Calculated properties

At the r²SCAN+DMFT at 600 K with a fixed double counting level, LaIr3B2 (P6/mmm) (double counting: fixed, kelvin: 600) shows a spectral weight on magnetic ions normalised to the total at the poorer edge of the DMFT energy gap, assigned 0 if there is no gap or a broad band sets it of 0.00 %.
According to r2SCAN meta-GGA, ThMnB4 (Pbam) has a magnetization M of 0.0 μ_B/atom.
According to r2SCAN meta-GGA, the CrAlSi(110) surface (I4mm) has an electron work function of 4.5 eV.
At the AMSET without the carriers' screening of phonons (r²SCAN's bands fitted to HSE06's, with spin-orbit coupling) level, Te4S (C2) (temperature: 300, bands: hse06, carriers: electrons, doping: 19) shows an AMSET thermopower at n = 10¹⁹ cm⁻³ and T = 300 K of -251 μV/K, a peak n-type thermoelectric power factor S²σ at 300 K from AMSET of 12.1 μW/(cm K²), a maximum n-type power factor along the best axis at 300 K (AMSET) of 13.5 μW/(cm K²), an AMSET n-type PF_best/PF_worst at 300 K and the optimal doping for the best axis of 1.4 and a peak n-type ZT at 300 K with an assumed lattice thermal conductivity of 0.30.
According to Boltzmann equation in the hybrid HSE06, La2BiV3O12 (C2/c) (temperature: 300) has a κ_l,avg (HSE06, T = 300 K) of 1.5 W/mK, a phonon thermal conductivity κ_ph in the direction where it is lowest, from the Boltzmann equation with HSE06 at 300 K of 1.23 W/mK, an anisotropy factor κ_lat(max)/κ_lat(min) at T = 300 K from the BTE with the HSE06 hybrid functional of 1.53 and a mean relative phonon linewidth at 300 K (HSE06) of 3.9 %.
According to r²SCAN+rVV10, CsCuHg5As4Te4Se8 (I-4) has a magnetization M of 0.0 μ_B/atom.
At the r2SCAN meta-GGA level, Pr2ZnSb4 (P-4m2) shows a mean imaginary relative permittivity ε″ due to interband transitions in the 800–2500 nm range of 14.3, a mean absorption cross section per unit volume of a small sphere in water at wavelengths from 700 to 1350 nm of 7.7 μm² per μm³ and a mean absorption cross section per unit volume of a small sphere in water at wavelengths from 400 to 700 nm of 13.2 μm² per μm³.
At the HSE06, of the electrons alone, at long wavelengths level, Ag2TaNbO6 (R3) shows a linear birefringence of 0.066 and a real part of the refractive index of 2.304.